Calculated properties

[HSE06] Pt4Rh3Ru in P4/mmm: cell volume per atom = 14.5 Å³ per atom
[r2SCAN] NiIr2La2 in Immm, +4.5% biaxial strain in the (001) plane: cell volume per atom = 22.1 Å³ per atom